Calculated properties

We ran RPBE ΔSCF on r²SCAN+rVV10 geometries on a surface W atom (bonded to 10 W, and to O and C of the adsorbate; 0.1 Å above the adsorbate-free surface's top heavy atom; one of 3 alike) beside reacted tricarbonyl(1,3-cyclohexadiene)ruthenium (split into C8H8O2Ru (on W) and CO (on W)) on clean W(110) (adsorption density 0.88 nm⁻²) (remark: its lab check passed, but had no case like this; other products may be lower) and found that its W 4f7/2 BE (vs. E_F, one-point calibration to experiment) is 31.59 eV and its E_B(W 4f7/2) − E_B(substrate W 4f7/2) is 0.20 eV.